DFT results

With DFT-r2SCAN, we obtain for tetragonal HfO2 (P42/nmc) doped with carbon on 3.12% of the anion sites, charge-balanced by oxygen vacancies on 3.12% of the O sites (no external stress, supercell composition Hf32C2O60) (remark: the same calculation in r2SCAN+rVV10 missed its lab check; the tetragonal cell is distorted, and is tetragonal only on average) a mean static permittivity (at fixed strain) of 38.6, a lowest principal static permittivity (at fixed strain) of 21.8, a middle principal static permittivity (at fixed strain) of 42.2 and a highest principal static permittivity (at fixed strain) of 51.8.
With r2SCAN+rVV10 with PBEsol's Born charges and ε∞, we obtain for a cell of 16 CaO formula units in the NaCl structure with 2 Be substituting for Ca (single SQS cell clamped at its stress-free shape and volume, P-1 space group, pseudocubic setting with a ≤ b ≤ c, one domain, T = 0 K) (remark: this method missed its lab check) a mean static permittivity of 12.4, a static permittivity along a of 12.3, a static permittivity along b of 12.2 and a static permittivity along c of 12.7.
Calculations on calcium-doped Hf0.75Zr0.25O2 in the polar Pca2_1 phase, Ca on 6.25% of cation sites with compensating V_O on 3.12% of O sites (fully relaxed, single Hf23Zr7Ca2O62 SQS) with r2SCAN+rVV10 yield a mean static permittivity (at fixed strain) of 21.6, a static permittivity along the long axis a (at fixed strain) of 19.2, a static permittivity along b (at fixed strain) of 22.2 and a static permittivity along the polar axis c (at fixed strain) of 23.2.
Calculations on Hf0.5Zr0.5O2 with the monoclinic P21/c structure and dual cation substitution by Al (3.12%) and P (3.12%) (fully relaxed, single Hf15Zr15AlPO64 SQS) with DFT-HSE06 yield a mean static permittivity (at fixed strain) of 18.4, a lowest principal static permittivity (at fixed strain) of 15.5, a middle principal static permittivity (at fixed strain) of 19.1 and a highest principal static permittivity (at fixed strain) of 20.7.
Calculations on cation–anion codoped Pca2₁ Hf0.5Zr0.5O2 (Al on 6.25% of cation sites, H on 3.12% of anion sites) (fully relaxed, single Hf15Zr15Al2O62H2 SQS) with DFT-r2SCAN yield a mean static permittivity (at fixed strain) of 24.0, a static permittivity along the long axis a (at fixed strain) of 19.9, a static permittivity along b (at fixed strain) of 25.9 and a static permittivity along the polar axis c (at fixed strain) of 26.2.
With DFT-PBEsol, we obtain for O-deficient Mg-doped monoclinic HfO2 (P21/c), 3.12% of cations replaced by Mg, 1.56% of O sites vacant to balance the dopant and 3.12% more vacant and uncompensated (fully relaxed, single Hf31MgO61 SQS) (remark: not checked against measurements) a mean static permittivity (at fixed strain) of 18.3, a mean optical permittivity of 5.31, a lowest principal static permittivity (at fixed strain) of 15.2, a middle principal static permittivity (at fixed strain) of 18.9 and a highest principal static permittivity (at fixed strain) of 20.7.
With DFT-PBEsol, we obtain for P21/c ZrO2 with 12.5% of the cations replaced by Al, charge-balanced by O vacancies at 3.12% site concentration (epitaxially strained to the (001) plane of the polar phase at -2% biaxial strain, in its own lowest-energy orientation, single Zr28Al4O62 SQS) (remark: not checked against measurements) a mean static permittivity (at fixed strain) of 21.3, a static permittivity normal to the film (at fixed strain, with its long axis along the film's normal and its twofold axis in the film's plane) of 16.8, a mean optical permittivity of 5.13, a lowest principal static permittivity (at fixed strain) of 16.6, a middle principal static permittivity (at fixed strain) of 20.3 and a highest principal static permittivity (at fixed strain) of 27.0.
With r2SCAN+rVV10, we obtain for Ba- and W-codoped o-ZrO2 (Pca2₁), Ba at 3.12% and W at 3.12% of the cation sublattice (fully relaxed, single Zr30BaWO64 SQS) a mean static permittivity (at fixed strain) of 27.6, a static permittivity along the long axis a (at fixed strain) of 23.0, a static permittivity along b (at fixed strain) of 30.1 and a static permittivity along the polar axis c (at fixed strain) of 29.7.